{"formula": "Ti5C3As2", "sg": "R-3m", "xc": "DFT-r2SCAN", "K_0 [GPa]": 194}
{"formula": "CaAg2RhF8", "sg": "P2/m", "xc": "DFT-r2SCAN", "K_0 [GPa]": 38}
{"formula": "K2PdTe2", "sg": "Immm", "xc": "r2SCAN+rVV10", "K_0 [GPa]": 27}
{"formula": "La2In3Sn3", "sg": "Pmmm", "xc": "DFT-r2SCAN", "K_0 [GPa]": 57}
{"formula": "C8H16N2O2", "sg": "P2_1/c", "xc": "r2SCAN+rVV10", "K_0 [GPa]": 12}
{"formula": "TbP", "sg": "Fm-3m", "xc": "DFT-r2SCAN", "K_0 [GPa]": 91}
{"formula": "SrSbO2Te", "sg": "Cmcm", "xc": "DFT-r2SCAN", "K_0 [GPa]": 44}
{"formula": "Cu3(SeO3)2Cl2", "sg": "P-1", "xc": "DFT-r2SCAN", "K_0 [GPa]": 38}